DFT results

SiH decomposition (SiH* → H* + Si*) over F-modified Ru(0001) with 11.8 F adatoms per nm², 1.02 nm² cell by optB88-vdW//rev-vdW-DF2 (remark: the same calculation in rev-vdW-DF2 missed its lab check on clean surfaces' barriers; an adsorbed state may be short-lived; only an estimate, as no saddle converged) => E_TS − E_IS, with the adsorbed reactant as initial state 0.75 eV
*SiHF2 → *SiHF + *F over Mo(111) by rev-vdW-DF2 (remark: this method missed its lab check) => E_TS − E_IS, with the adsorbed reactant as initial state 0.41 eV